We ran r2SCAN-D4//ωB97X-D3(BJ) on the gas-phase dissociation Ru(dmbd)(CO)3 → Ru(dmbd)(CO)2 + CO (dmbd: 2,3-dimethylbutadiene) (remark: not checked against measurements) and found that its bond dissociation energy at 0 K is 1.90 eV. We ran r2SCAN-D4//ωB97X-D3(BJ) on the gas-phase dissociation GeClBr → GeBr + Cl (remark: not checked against measurements) and found that its bond dissociation energy at 0 K is 4.07 eV. We ran ωB97M-V//ωB97X-D3(BJ) on the gas-phase dissociation WO2(OH)(OtBu) → WO2(OtBu) + OH (remark: not checked against measurements) and found that its bond dissociation energy at 0 K is 5.06 eV. When the unimolecular decomposition of InHI(g) to InI(g) and H(g) is calculated with ωB97M-V//ωB97X-D3(BJ) (remark: not checked against measurements), the bond dissociation energy at 0 K is 0.91 eV.